Simulation summary

| Crystal | Symmetry | Method | Result |
|---|---|---|---|
| YVFe11 intermetallic | Imm2, orthorhombic | r²SCAN | largest atomic moment 2.91 μB; magnetisation 1.68 T; size of the spin polarisation at Fermi level 29 % |
| ordered Ba0.5Sr0.5NbO3 | P4/mmm, tetragonal | r²SCAN | shear modulus 94 GPa; Young's modulus 243 GPa |